Computed values

Formula; System; Method; Remark; Result
a-Al2O3/a-InGa3Zn2O8 stack; "interstitial H (charge +1; 1.6 Å into the amorphous InGa3Zn2O8 from the interface; nearest its centre are H at 0.0 Å, O at 1.0 Å and O at 1.6 Å) in a stack"; PBEsol on HSE06 geometries; "atoms' shifts narrowly missed their lab check; one small model of the interface"; "defect-induced initial-state O 1s core-level shift for one atom 1.0 Å from the defect center 1.08 eV; defect-induced initial-state O 1s core-level shift for one atom 1.6 Å from the defect center 0.56 eV; defect-induced initial-state Al 2p core-level shift for one atom 2.2 Å from the defect center 0.27 eV; defect-induced initial-state Ga 2p core-level shift for one atom 2.3 Å from the defect center 0.40 eV; defect-induced initial-state Zn 2p core-level shift for one atom 2.4 Å from the defect center 0.29 eV; defect-induced initial-state O 1s core-level shift for one atom 2.4 Å from the defect center 0.16 eV"
Hf0.5Zr0.5O2/SiO2 (IL)/Si(001); "Si dangling bond (backed by two Si and one O) (charge -1; 0.1 Å into the Si from the Si/SiO2 interface at the channel's lower face; nearest its centre are Si at 0.0 Å, O at 1.7 Å and Si at 2.4 Å) in a stack"; PBEsol on HSE06 geometries; "atoms' shifts narrowly missed their lab check; one small model of the interface"; "defect-induced initial-state O 1s binding-energy shift for one atom 4.0 Å from the defect center (higher-valued of 2 site types at that distance) 0.00 eV; initial-state ΔBE(Si 2p) due to the defect (avg. of 3 atoms, 4.0 Å from defect center) -0.31 eV; defect-induced initial-state Si 2p core-level shift for one atom 4.1 Å from the defect center -0.28 eV; initial-state O 1s core-level shift (CLS) in binding energy due to the defect for a single atom at 4.2 Å from its centre (lower in value of 2 inequivalent sites there) -0.23 eV; defect-induced initial-state O 1s binding-energy shift for one atom 4.2 Å from the defect center (higher-valued of 2 site types at that distance) -0.17 eV; defect-induced initial-state O 1s core-level shift for one atom 4.3 Å from the defect center -0.15 eV"
monoclinic HfO2(001) on amorphous SiO2; "O vacancy (charge 0; 0.8 Å into the monoclinic HfO2 from the interface; nearest its centre are Hf at 1.7 Å, Hf at 1.8 Å and O at 2.5 Å) in a stack"; PBEsol on HSE06 geometries; "atoms' shifts narrowly missed their lab check; one small model of the interface"; "initial-state ΔBE(O 1s) due to the defect (avg. of 2 atoms, 3.7 Å from defect center) 0.01 eV; defect-induced initial-state Si 2p core-level shift for one atom 3.7 Å from the defect center 0.02 eV; defect-induced initial-state Hf 4f core-level shift for one atom 3.8 Å from the defect center 0.05 eV"
a-SiO2/a-InGaZnO4 stack; "interstitial O (charge 0; 6.2 Å into the amorphous InGaZnO4 from the interface; nearest its centre are O at 0.0 Å, Zn at 1.9 Å and Zn at 2.0 Å) in a stack"; PBEsol on HSE06 geometries; "atoms' shifts narrowly missed their lab check; one small model of the interface; includes a wider rearrangement of the stack; atoms move off their sites"; "initial-state O 1s core-level shift (CLS) in binding energy due to the defect for a single atom at 3.3 Å from its centre (lower in value of 2 inequivalent sites there) -0.12 eV; defect-induced initial-state O 1s binding-energy shift for one atom 3.3 Å from the defect center (higher-valued of 2 site types at that distance) -0.05 eV"
SiO2 on Si(111); "O vacancy (charge 0; 2.5 Å into the amorphous SiO2 from the interface; nearest its centre are Si at 1.2 Å, Si at 1.5 Å and O at 1.9 Å) in a stack"; PBEsol on HSE06 geometries; "atoms' shifts narrowly missed their lab check; one small model of the interface"; "defect-induced initial-state O 1s binding-energy shift for one atom 2.5 Å from the defect center (higher-valued of 2 site types at that distance) 0.08 eV; defect-induced initial-state O 1s core-level shift for one atom 2.8 Å from the defect center -0.03 eV; defect-induced initial-state Si 2p core-level shift for one atom 3.4 Å from the defect center 0.03 eV; defect-induced initial-state O 1s core-level shift for one atom 3.4 Å from the defect center 0.07 eV; defect-induced initial-state O 1s core-level shift for one atom 3.7 Å from the defect center 0.04 eV; initial-state contribution to the defect-induced Si 2p binding-energy shift ΔEB, averaged over 2 atoms 3.8 Å from the defect center (algebraically lower of 2 distinct shifts at that distance) -0.02 eV"
SiO2 on the polar faces of 4H-SiC; "Si dangling bond (backed by three C) with added SH (charge +1; spin moment 1 μB; 0.7 Å into the amorphous SiO2 from the interface at the Si face (0001) of 4H-SiC; nearest its centre are S at 0.8 Å, H at 1.3 Å and Si at 1.7 Å) in a stack"; PBEsol on HSE06 geometries; "atoms' shifts narrowly missed their lab check; one small model of the interface"; "defect-induced initial-state O 1s core-level shift for one atom 3.4 Å from the defect center 0.78 eV; defect-induced initial-state Si 2p core-level shift for one atom 3.4 Å from the defect center 0.70 eV; defect-induced initial-state Si 2p core-level shift for one atom 3.5 Å from the defect center 0.50 eV; defect-induced initial-state Si 2p core-level shift for one atom 3.8 Å from the defect center 0.47 eV; initial-state Si 2p core-level shift (CLS) in binding energy due to the defect for a single atom at 4.3 Å from its centre (lower in value of 2 inequivalent sites there) 0.43 eV; defect-induced initial-state Si 2p binding-energy shift for one atom 4.3 Å from the defect center (higher-valued of 2 site types at that distance) 0.52 eV"
orthorhombic Hf0.5Zr0.5O2(100) on amorphous SiO2; "O vacancy with added F (charge -1; 0.7 Å into the orthorhombic Hf0.5Zr0.5O2 from the interface; nearest its centre are F at 0.0 Å, Hf at 2.1 Å and Zr at 2.2 Å) in a stack"; PBEsol on HSE06 geometries; "atoms' shifts narrowly missed their lab check; one small model of the interface; the alloy is an ordered stand-in"; "initial-state O 1s core-level shift (CLS) in binding energy due to the defect for a single atom at 3.1 Å from its centre (lower in value of 2 inequivalent sites there) -0.33 eV; defect-induced initial-state O 1s binding-energy shift for one atom 3.1 Å from the defect center (higher-valued of 2 site types at that distance) -0.17 eV; defect-induced initial-state Hf 4f core-level shift for one atom 3.1 Å from the defect center -0.10 eV"
Al2O3/Ge(001) interface; "Ge dangling bond (backed by three Ge) with N in place of the Ge (charge -2; 1.2 Å into the Ge from the interface; nearest its centre are N at 0.0 Å, Ge at 1.9 Å and Ge at 1.9 Å) in a stack"; PBEsol on HSE06 geometries; "atoms' shifts narrowly missed their lab check; one small model of the interface"; defect-induced initial-state O 1s core-level shift for one atom 4.2 Å from the defect center -0.30 eV
monoclinic HfO2(010) sandwiched between TiN(001) electrodes with an excess of 7.5 O atoms/nm²; "interstitial N (in the electrode's outer plane; nearest its centre are N at 0.0 Å, N at 1.4 Å and Ti at 2.0 Å) in a stack"; PBEsol on r2SCAN geometries; "atoms' shifts narrowly missed their lab check; one small model of the interface; includes a wider rearrangement of the stack"; "initial-state O 1s core-level shift (CLS) in binding energy due to the defect for a single atom at 2.8 Å from its centre (lower in value of 2 inequivalent sites there) 0.11 eV; defect-induced initial-state O 1s binding-energy shift for one atom 2.8 Å from the defect center (higher-valued of 2 site types at that distance) 0.37 eV; defect-induced initial-state O 1s core-level shift for one atom 2.9 Å from the defect center 0.06 eV; initial-state N 1s core-level shift (CLS) in binding energy due to the defect for a single atom at 2.9 Å from its centre (lower in value of 2 inequivalent sites there) -0.19 eV; defect-induced initial-state N 1s binding-energy shift for one atom 2.9 Å from the defect center (higher-valued of 2 site types at that distance) -0.13 eV; initial-state N 1s core-level shift (CLS) in binding energy due to the defect for a single atom at 3.1 Å from its centre (lower in value of 2 inequivalent sites there) -0.21 eV"
m-HfO2(001) between two TaN(001) contacts; "C on O's site (2.2 Å into the monoclinic HfO2(001) from the electrode's outer plane; nearest its centre are C at 0.0 Å, Ta at 1.9 Å and Hf at 2.2 Å) in a stack"; PBEsol on r2SCAN geometries; "atoms' shifts narrowly missed their lab check; one small model of the interface; the stack has a lower, rebuilt form"; "defect-induced initial-state O 1s core-level shift for one atom 2.8 Å from the defect center -0.36 eV; defect-induced initial-state N 1s core-level shift for one atom 3.1 Å from the defect center -0.12 eV; defect-induced initial-state O 1s core-level shift for one atom 3.2 Å from the defect center -0.17 eV; initial-state ΔBE(N 1s) due to the defect (avg. of 2 atoms, 3.2 Å from defect center) -0.42 eV; defect-induced initial-state N 1s core-level shift for one atom 3.4 Å from the defect center -0.07 eV; defect-induced initial-state O 1s core-level shift for one atom 3.5 Å from the defect center -0.23 eV"
amorphous Al2O3 on amorphous InGaZn4O7; "In on Al's site (charge 0; 2.1 Å into the amorphous Al2O3 from the interface; nearest its centre are In at 0.0 Å, O at 2.0 Å and O at 2.0 Å) in a stack"; PBEsol on HSE06 geometries; "atoms' shifts narrowly missed their lab check; one small model of the interface"; "defect-induced initial-state O 1s core-level shift for one atom 3.4 Å from the defect center 0.08 eV; defect-induced initial-state Al 2p core-level shift for one atom 3.4 Å from the defect center -0.20 eV; defect-induced initial-state O 1s core-level shift for one atom 3.6 Å from the defect center 0.09 eV; defect-induced initial-state Al 2p core-level shift for one atom 3.6 Å from the defect center 0.05 eV"
amorphous Al2O3 on amorphous SiO2; "O vacancy (charge +2; 5.2 Å into the amorphous Al2O3 from the interface; nearest its centre are O at 1.8 Å, Al at 2.0 Å and O at 2.1 Å) in a stack"; PBEsol on HSE06 geometries; "atoms' shifts narrowly missed their lab check; one small model of the interface; includes a wider rearrangement of the stack"; "defect-induced initial-state O 1s binding-energy shift for one atom 2.6 Å from the defect center (higher-valued of 2 site types at that distance) 1.31 eV; initial-state ΔBE(O 1s) due to the defect (avg. of 2 atoms, 2.7 Å from defect center) 1.04 eV; initial-state O 1s core-level shift (CLS) in binding energy due to the defect for a single atom at 3.0 Å from its centre (lower in value of 2 inequivalent sites there) 0.53 eV; defect-induced initial-state O 1s binding-energy shift for one atom 3.0 Å from the defect center (higher-valued of 2 site types at that distance) 1.07 eV; initial-state Al 2p core-level shift (CLS) in binding energy due to the defect for a single atom at 3.0 Å from its centre (lower in value of 2 inequivalent sites there) 0.38 eV; defect-induced initial-state Al 2p binding-energy shift for one atom 3.0 Å from the defect center (higher-valued of 2 site types at that distance) 1.33 eV"
amorphous Al2O3 on cubic bixbyite In2O3(001); "O vacancy with added Cl (charge +1; 2.5 Å into the bixbyite In2O3 from the interface; nearest its centre are Cl at 0.0 Å, In at 2.4 Å and In at 2.5 Å) in a stack"; PBEsol on HSE06 geometries; "atoms' shifts narrowly missed their lab check; one small model of the interface; includes a wider rearrangement of the stack"; "initial-state contribution to the defect-induced O 1s binding-energy shift ΔEB, averaged over 3 atoms 3.1 Å from the defect center (algebraically lower of 2 distinct shifts at that distance) 0.21 eV; defect-induced initial-state O 1s binding-energy shift for one atom 3.1 Å from the defect center (higher-valued of 2 site types at that distance) 0.27 eV; defect-induced initial-state O 1s core-level shift for one atom 3.3 Å from the defect center 0.17 eV; defect-induced initial-state O 1s core-level shift for one atom 3.4 Å from the defect center 0.17 eV; initial-state contribution to the defect-induced In 3d binding-energy shift ΔEB, averaged over 2 atoms 3.6 Å from the defect center (algebraically lower of 2 distinct shifts at that distance) 0.28 eV; defect-induced initial-state In 3d binding-energy shift for one atom 3.6 Å from the defect center (higher-valued of 2 site types at that distance) 0.36 eV"
amorphous Al2O3 between Mo(110) electrodes with 6.2 more O per nm²; "C on O's site (0.9 Å outside the electrode's outer plane; nearest its centre are C at 0.0 Å, Al at 1.9 Å and Mo at 2.0 Å) in a stack"; PBEsol on r2SCAN geometries; "atoms' shifts narrowly missed their lab check; one small model of the interface; the stack has a lower, rebuilt form; includes a wider rearrangement of the stack; atoms move off their sites"; "defect-induced initial-state O 1s binding-energy shift for one atom 3.0 Å from the defect center (higher-valued of 2 site types at that distance) 0.13 eV; initial-state O 1s core-level shift (CLS) in binding energy due to the defect for a single atom at 3.2 Å from its centre (lower in value of 2 inequivalent sites there) -0.34 eV; defect-induced initial-state O 1s binding-energy shift for one atom 3.2 Å from the defect center (higher-valued of 2 site types at that distance) 0.20 eV; defect-induced initial-state Mo 3d core-level shift for one atom 3.2 Å from the defect center 0.00 eV; defect-induced initial-state O 1s core-level shift for one atom 3.4 Å from the defect center -0.09 eV; defect-induced initial-state O 1s core-level shift for one atom 3.6 Å from the defect center -0.11 eV"
GeO2/Ge(001) interface; "interstitial H (charge +1; 1.0 Å into the amorphous GeO2 from the interface; nearest its centre are H at 0.0 Å, O at 1.0 Å and O at 1.5 Å) in a stack"; PBEsol on HSE06 geometries; "atoms' shifts narrowly missed their lab check; one small model of the interface"; "initial-state O 1s core-level shift (CLS) in binding energy due to the defect for a single atom at 3.6 Å from its centre (lower in value of 2 inequivalent sites there) 0.27 eV; defect-induced initial-state O 1s binding-energy shift for one atom 3.6 Å from the defect center (higher-valued of 2 site types at that distance) 0.38 eV; defect-induced initial-state O 1s core-level shift for one atom 3.7 Å from the defect center 0.61 eV; defect-induced initial-state Ge 2p core-level shift for one atom 3.7 Å from the defect center 0.28 eV"
HfO2 on GaN(0001); "O vacancy (charge 0; 2.5 Å into the amorphous HfO2 from the interface at the Ga face (0001) of GaN; nearest its centre are O at 0.8 Å, Hf at 1.9 Å and O at 2.2 Å) in a stack"; PBEsol on HSE06 geometries; "atoms' shifts narrowly missed their lab check; one small model of the interface; atoms move off their sites"; "defect-induced initial-state O 1s core-level shift for one atom 0.8 Å from the defect center -0.77 eV; defect-induced initial-state Hf 4f core-level shift for one atom 1.9 Å from the defect center -0.04 eV; initial-state O 1s core-level shift (CLS) in binding energy due to the defect for a single atom at 2.2 Å from its centre (lower in value of 2 inequivalent sites there) 0.11 eV; defect-induced initial-state O 1s binding-energy shift for one atom 2.2 Å from the defect center (higher-valued of 2 site types at that distance) 0.33 eV; defect-induced initial-state O 1s core-level shift for one atom 2.5 Å from the defect center 0.11 eV; initial-state Hf 4f core-level shift (CLS) in binding energy due to the defect for a single atom at 2.6 Å from its centre (lower in value of 2 inequivalent sites there) -0.33 eV"
a-Al2O3/a-In3GaZn2O8 stack; "O vacancy with added H (charge +3; 0.9 Å into the amorphous In3GaZn2O8 from the interface; nearest its centre are H at 0.0 Å, O at 1.0 Å and O at 1.6 Å) in a stack"; PBEsol on HSE06 geometries; "atoms' shifts narrowly missed their lab check; one small model of the interface; includes a wider rearrangement of the stack; atoms move off their sites; the passivant doesn't stay bonded at the defect"; "defect-induced initial-state O 1s core-level shift for one atom 1.0 Å from the defect center 1.97 eV; defect-induced initial-state O 1s core-level shift for one atom 1.6 Å from the defect center 0.73 eV; defect-induced initial-state Zn 2p core-level shift for one atom 2.4 Å from the defect center 0.76 eV; defect-induced initial-state Ga 2p core-level shift for one atom 2.5 Å from the defect center 0.91 eV; defect-induced initial-state Ga 2p core-level shift for one atom 2.6 Å from the defect center 0.97 eV; defect-induced initial-state O 1s core-level shift for one atom 2.6 Å from the defect center 1.58 eV"
a-ZrO2/a-Al2O3 stack; "O vacancy (charge +2; 0.5 Å into the amorphous Al2O3 from the interface; nearest its centre are O at 1.5 Å, Al at 2.0 Å and O at 2.0 Å) in a stack"; PBEsol on HSE06 geometries; "atoms' shifts narrowly missed their lab check; one small model of the interface; includes a wider rearrangement of the stack"; "defect-induced initial-state O 1s core-level shift for one atom 1.5 Å from the defect center -0.03 eV; defect-induced initial-state Al 2p core-level shift for one atom 2.0 Å from the defect center 0.33 eV; defect-induced initial-state O 1s core-level shift for one atom 2.0 Å from the defect center 0.58 eV; defect-induced initial-state Zr 3d core-level shift for one atom 2.1 Å from the defect center 0.41 eV; defect-induced initial-state Al 2p core-level shift for one atom 2.6 Å from the defect center -0.26 eV; defect-induced initial-state O 1s core-level shift for one atom 2.7 Å from the defect center 0.21 eV"
SiO2 on Si3N4; "O vacancy (charge -2; 0.4 Å into the amorphous SiO2 from the interface; nearest its centre are Si at 1.3 Å, Si at 1.4 Å and O at 2.2 Å) in a stack"; PBEsol on HSE06 geometries; "atoms' shifts narrowly missed their lab check; one small model of the interface; the carrier is trapped on other atoms nearby"; "defect-induced initial-state O 1s core-level shift for one atom 2.7 Å from the defect center -1.19 eV; defect-induced initial-state N 1s core-level shift for one atom 2.8 Å from the defect center -2.31 eV; defect-induced initial-state O 1s core-level shift for one atom 2.9 Å from the defect center -0.74 eV; defect-induced initial-state Si 2p core-level shift for one atom 3.1 Å from the defect center -2.92 eV; defect-induced initial-state Si 2p core-level shift for one atom 3.4 Å from the defect center -0.91 eV; defect-induced initial-state Si 2p core-level shift for one atom 3.6 Å from the defect center -1.16 eV"
amorphous HfO2 on amorphous InGaZnO4; "interstitial H (charge +1; 1.0 Å into the amorphous InGaZnO4 from the interface; nearest its centre are H at 0.0 Å, O at 1.0 Å and O at 2.0 Å) in a stack"; PBEsol on HSE06 geometries; "atoms' shifts narrowly missed their lab check; one small model of the interface"; "defect-induced initial-state O 1s core-level shift for one atom 1.0 Å from the defect center 1.47 eV; defect-induced initial-state O 1s core-level shift for one atom 2.0 Å from the defect center 0.25 eV; defect-induced initial-state Zn 2p core-level shift for one atom 2.3 Å from the defect center 0.46 eV; defect-induced initial-state O 1s core-level shift for one atom 2.4 Å from the defect center 0.37 eV; defect-induced initial-state In 3d core-level shift for one atom 2.5 Å from the defect center 0.26 eV; defect-induced initial-state Zn 2p core-level shift for one atom 2.6 Å from the defect center 0.11 eV"
SiO2 on the polar faces of GaN; "Ga dangling bond (backed by three N) with Ge in place of the Ga (charge +2; 1.2 Å into the GaN from the interface at the Ga face (0001) of GaN; nearest its centre are Ge at 0.0 Å, N at 1.8 Å and N at 1.8 Å) in a stack"; PBEsol on HSE06 geometries; "atoms' shifts narrowly missed their lab check; one small model of the interface"; "defect-induced initial-state O 1s core-level shift for one atom 3.6 Å from the defect center 0.94 eV; defect-induced initial-state N 1s core-level shift for one atom 3.6 Å from the defect center 0.83 eV"
1L WSe2 covered by amorphous HfO2; "O vacancy (charge 0; 1.5 Å into the amorphous HfO2 from the interface; nearest its centre are Hf at 1.9 Å, Hf at 2.0 Å and O at 2.1 Å) in a stack"; PBEsol on HSE06+D3(BJ) geometries; "atoms' shifts narrowly missed their lab check; one small model of the interface"; "defect-induced initial-state O 1s core-level shift for one atom 2.8 Å from the defect center 0.26 eV; initial-state ΔBE(O 1s) due to the defect (avg. of 2 atoms, 3.1 Å from defect center) 0.03 eV; defect-induced initial-state O 1s core-level shift for one atom 3.4 Å from the defect center 0.01 eV; defect-induced initial-state Se 3d core-level shift for one atom 3.5 Å from the defect center -0.01 eV; initial-state O 1s core-level shift (CLS) in binding energy due to the defect for a single atom at 3.6 Å from its centre (lower in value of 2 inequivalent sites there) -0.20 eV; defect-induced initial-state O 1s binding-energy shift for one atom 3.6 Å from the defect center (higher-valued of 2 site types at that distance) 0.08 eV"